Computed values

InGaZnO<sub>4</sub> in the amorphous state, O atom (bonded to 3 In; 3.40 Å from the defect) at interstitial H (charge +1; as a hydroxyl; nearest metals Zn at 2.4 Å, In at 2.7 Å, In at 2.9 Å, Zn at 2.9 Å and In at 2.9 Å) by DFT (r2SCAN) (remark: such values missed their lab check; a learned potential made the glass; includes a lasting rearrangement of the glass) => ¹⁷O NMR quadrupolar coupling parameter C_Q 3.42 MHz, η (EFG) 0.52